DFT results

## Cd4HgS5 [I-4]
MACE-MPA-0 (machine-learned potential) results
atomic volume: 26.5 Å^3/atom

## ordered Sn<sub>0.5</sub>Ge<sub>0.5</sub>S<sub>0.25</sub>Se<sub>0.75</sub> [#6], +0.8% biaxial strain in the (001) plane
rev-vdW-DF2 results
remark: doubtful: the k-points may have missed a band edge, or a crossing of bands
electron effective mass: 0.25 m_e

## Sc<sub>2</sub>GaN<sub>3</sub> [#12], -3% uniaxial strain along [100]
GLLB-SC results
theoretical bandgap energy: 2.43 eV

## ordered Cs<sub>0.5</sub>Li<sub>1.5</sub>S [#164], -2% biaxial strain in the (0001) plane
GW (G₀W₀@LDA) results
theoretical bandgap energy: 4.45 eV

## Mn<sub>2</sub>PdZn [#123]
AM05 results
remark: not the ground state
net magnetization: 1.93 μB/atom

## AgTaO<sub>3</sub> [#221]
DFT (PBEsol) results
theoretical lowest direct band-gap energy E<sub>dir</sub>: 2.147 eV

## Nd<sub>2</sub>Fe<sub>3</sub>Ni<sub>9</sub>As<sub>7</sub> [#174]
DFT (PBE) results
atomic volume: 14.2 Å^3/atom

## GeSi<sub>2</sub>O<sub>6</sub> [#21], at 6 GPa
MACE-MPA-0 (machine-learned potential) results
atomic volume: 14.1 Å^3/atom

## MgIr<sub>6</sub>Ga<sub>6</sub> [#191]
DFT (PBE) results
DOS within ~0.4 eV of E<sub>F</sub>: 0.624 states/eV per atom

## CuAu-ordered Al<sub>0.5</sub>Ga<sub>0.5</sub>N, -1% biaxial strain in the (001) plane
DFT (PBEsol) results
energy relative to the unstrained structure: 1.880 meV/atom
avg. in-plane stress (+ = tension): -2.756 GPa

## wurtzite AlP [P63mc]
DFT (LDA) results
atomic volume: 20.0 Å^3/atom

## Co<sub>3</sub>Cu<sub>4</sub>Pt [#156], +1.6% biaxial strain in the (0001) plane
EAM (force field) results
energy relative to the unstrained structure: 5.038 meV/atom
avg. in-plane stress (+ = tension): 4.102 GPa

## layered perovskite Sr2MoO4 [I4/mmm]
DFT (PBEsol) results
atomic volume: 13.7 Å^3/atom

## ordered Hf<sub>0.5</sub>Zr<sub>0.5</sub>O<sub>2</sub> [#11]
DFT (PBEsol) results
incompressibility: 196 GPa

## ZrGeSiO<sub>6</sub> [#3], at 10 GPa
DFT (PBEsol) results
theoretical bandgap energy: 4.64 eV

## CsCeO<sub>2</sub> [#123], +1% uniaxial strain along [001]
DFT (LDA) results
atomic volume: 21.4 Å^3/atom

## Ca<sub>4</sub>SnPbO<sub>8</sub> [#10], -1% biaxial strain in the (100) plane
DFT (PBE) results
remark: doubtful
harmonic mean of the directional hole effective masses: 2.377 m_e

## Co<sub>2</sub>OTe [#156]
DFT (r2SCAN) results
net magnetization: 1.00 μB/atom

## Ru6GeSi2 [P-62m], on the lattice of Pt6GeSi2
DFT (PBE) results
net magnetization: 0.23 μB/atom

## PdCuAl4 [P4/mmm]
DFT (PBE) results
remark: doubtful
DOS within ~0.2 eV of E<sub>F</sub>: 0.622 states/eV per atom

## Mg<sub>2</sub>H<sub>2</sub>O<sub>3</sub>, two-dimensional crystal, +3% biaxial strain in its plane
DFT (PBEsol) results
z<sub>max</sub> − z<sub>min</sub> of the atomic positions: 6.375 Å
shortest O–neighbor distance in the first coordination shell: 0.969 Å
distance from oxygen to the furthest atom in its first coordination sphere: 2.184 Å

## ordered Ta<sub>0.5</sub>Nb<sub>0.5</sub>C [#74]
DFT (PBE) results
atomic volume: 11.2 Å^3/atom

## Ti<sub>2</sub>Fe<sub>4</sub>SnC [#123], -2.4% biaxial strain in the (100) plane
DFT (r2SCAN) results
DOS at the Fermi level: 0.052 states/eV per atom
energy relative to the unstrained structure: 17.79 meV/atom
avg. in-plane stress (+ = tension): -10.72 GPa

## GaP [P63mc], on the lattice of InP
MACE-MPA-0 (machine-learned potential) results
modulus of rigidity (Hill average): 28.04 GPa
Hill-averaged Young's modulus: 56.01 GPa
C<sub>11</sub>: 56.74 GPa
C<sub>12</sub>: 2.15 GPa
C<sub>13</sub>: -1.88 GPa
C<sub>33</sub>: 57.35 GPa
experiment: unstrained GaP (F-43m): shear modulus 56.5 GPa; unstrained GaP (zincblende, F-43m): Young's modulus 142.9 GPa (isotropic polycrystal average)